{"formula": "half-Heusler ScNiSb", "sg": "F-43m", "xc": "r2SCAN", "density [g/cm³]": 6.67, "energy above competing phases [meV/atom]": -239, "cohesive energy [eV/atom]": 4.73}
{"formula": "Ta4N", "sg": "C2/m", "xc": "r2SCAN", "density [g/cm³]": 15.81, "energy above competing phases [meV/atom]": -5, "cohesive energy [eV/atom]": 7.95, "states at Fermi level [per eV per atom]": 0.45}
{"formula": "ZrW", "sg": "P321", "xc": "r2SCAN", "density [g/cm³]": 11.58, "energy above competing phases [meV/atom]": 35, "cohesive energy [eV/atom]": 6.90, "states at Fermi level [per eV per atom]": 0.60}
{"formula": "SbB2CO6", "sg": "P1", "xc": "r2SCAN+rVV10", "density [g/cm³]": 3.38, "energy above competing phases [meV/atom]": 78, "cohesive energy [eV/atom]": 5.92, "states at Fermi level [per eV per atom]": 0.05}